DFT results

[r2SCAN meta-GGA] TbCo9Si4 (I4/mcm): Tb 5d contribution to N(EF) in states per eV per Tb atom = 0.36, Co 3d contribution to N(EF) in states per eV per Co atom = 0.33, Si 3p contribution to N(EF) in states per eV per Si atom = 0.21
[r2SCAN+U] CoMnAlO4 (P4122): electron effective mass for density of states calculations = 4.3 m₀, NC (300 K) = 2.2e+20 cm^-3, energy difference from the first conduction band to the next with the same spin = 0.00 eV, valence-band hole effective mass = 7.2 m₀, mh* (DOS) = 6.4 m₀, effective density of states in the valence band at 300 K = 4.1e+20 cm^-3
[r2SCAN meta-GGA] Sc7Sn3C2 (Cmmm): Sc 3d contribution to N(EF) in states per eV per Sc atom = 0.64, Sn 5s contribution to N(EF) in states per eV per Sn atom = 0.010, Sn 5p contribution to N(EF) in states per eV per Sn atom = 0.072, C 2p contribution to N(EF) in states per eV per C atom = 0.028
[r2SCAN meta-GGA] NiPd2Sn8 (P-1): unscreened plasma frequency = 4.28 eV, root-mean-square Fermi velocity = 6.00 ×10⁵ m/s, ρ0λ product = 17.3 ×10⁻¹⁶ Ω m², min. plasma freq. = 4.03 eV, Drude plasma energy (maximum over directions) = 4.50 eV, ρ × λ (best axis) = 15.9 ×10⁻¹⁶ Ω m²
[r2SCAN meta-GGA] Ca3Zr3WN8 (R-3m): volume per atom = 13.6 Å³/atom
[r2SCAN meta-GGA] Sr2CaPt4Ga3 (P-4m2): volume per atom = 21.1 Å³/atom
[r2SCAN meta-GGA] Cu2MgF6 (Pnnm): formation enthalpy = -2.45 eV per atom
[HSE06 hybrid DFT] Pm2MnCl8 (C2/m) (remark: 4f levels left out): calculated direct band gap = 4.34 eV
[r2SCAN+rVV10] C23H29O4P (P1): C 2p electron count per atom (filled states) = 2.9, occupied C 2p band centre relative to the VBM = -3.89 eV, H 1s electron count per atom (filled states) = 0.7, occupied H 1s band centre relative to the VBM = -4.72 eV, P 3p electron count per atom (filled states) = 1.6, occupied P 3p band centre relative to the VBM = -5.00 eV
[r2SCAN meta-GGA] PtAu (R-3m) (remark: metallic, and in good metals electrons carry most of the heat): κel at 300 K from the Wiedemann–Franz relation = 180 W/m-K, bulk modulus divided by modulus of rigidity = 4.49, longitudinal speed of sound = 3.69 km s⁻¹, transverse sound velocity = 1.53 km s⁻¹, average sound speed v_avg = 1.73 km s⁻¹, ΘD = 203 K, κph,min = 0.58 W/m-K
[r2SCAN+rVV10 shifted to the HSE06 gap] USnF6 (P2/c): zero-frequency electronic refractive index = 1.68, high-frequency dielectric constant = 2.82, n(589 nm) = 1.70, optical birefringence (λ → ∞) = 0.049, refractive-index anisotropy at 589 nm = 0.056, νd = 41
[r2SCAN meta-GGA] Nb5AlSb2 (I4/mcm): electronic DOS at the Fermi energy = 0.45 per eV per atom